Calculated properties

ordered In0.375Ga0.25Al0.375As (Cm, no. 8), neutral Ga antisite on the In site (Ga_In) (site 3 of 3), 48-atom cell
functional: HSE06 hybrid DFT
theoretical width of the largest electronic gap close to EF: 1.057 eV
theoretical gap between the highest occupied and lowest unoccupied levels: 1.057 eV

Cs2PuCl6 (P-3m1, no. 164)
functional: HISS
theoretical width of the largest electronic gap close to EF: 3.946 eV
theoretical gap between the highest occupied and lowest unoccupied levels: 3.946 eV
maximum site-projected spin moment: 3.934 μ_B

Sc2GeSe4 (I41/amd, no. 141)
functional: HSE06 hybrid DFT
theoretical width of the largest electronic gap close to EF: 1.323 eV
theoretical gap between the highest occupied and lowest unoccupied levels: 1.323 eV

CsMg4PAs2 (P4/mmm, no. 123), neutral P interstitial (P_i), 32-atom cell
functional: DFT (PBEsol)
theoretical width of the largest electronic gap close to EF: 0.733 eV
theoretical gap between the highest occupied and lowest unoccupied levels: 0.000 eV